Compound & Case & Method & Remark & Quadrupole coupling C_Q of ⁷¹Ga [MHz] & Field-gradient asymmetry η \\
\hline
amorphous InGaZnO$_4$ generated with a cooling rate of 270 K/ps & Ga atom (bonded to 4 O; 3.65 Å from the defect) at interstitial H (charge +1; as a hydroxyl; nearest metals In at 2.7 Å, Zn at 2.8 Å, In at 2.8 Å, In at 3.1 Å and In at 3.1 Å) & DFT (r2SCAN) & such values missed their lab check; a learned potential made the glass; includes a lasting rearrangement of the glass & 17.2 & 0.26 \\